First-principles data

| compound | space group | theory | lattice mismatch strain on Si(001) (best symmetry-preserving match) [%] | area of the smallest cell lattice-matched to silicon (001) to within 2% [Å²] | ε_misfit on Si(001) (best simple lattice match) [%] |
|---|---|---|---|---|---|
| KBa2SbO | P4/mmm | r2SCAN+rVV10 | 1.1 | 30 | 1.1 |